Simulation summary

r2SCAN+rVV10 gives the band of the symmetric C-H stretch of CH2 bonded to C and Si (one mode per cell) at the reacting site after the step O-H* + O-Si(nPr)Cl2* → (O)2Si(nPr)Cl* + HCl (earlier: Si(nPr)Cl3 binds at O-H and loses Cl as HCl) on amorphous SiO2 with 4.1 OH/nm² (1.5 nm² per periodic cell) (remark: not checked against measurements; one small patch, and a learned potential made the glass; the product may have lower forms) an infrared intensity per cell for polarization perpendicular to the surface of 0.4 km/mol.